Formula & Symmetry & Functional & Remark & Energy of mixing from FeBiO4 and FeSbO4 in the Cmmm structure [meV/atom] \\
\hline
Fe2BiSbO8 & Immm & DFT (PBEsol) & not the ground state; doubtful: the cell and its end members may not have kept one structure & 6.229 \\